DFT results

With HSE06, we obtain for Ga3Pd2Sc6Sn (I4mm, No. 107) a calculated VBM–CBM gap of 0.00 eV.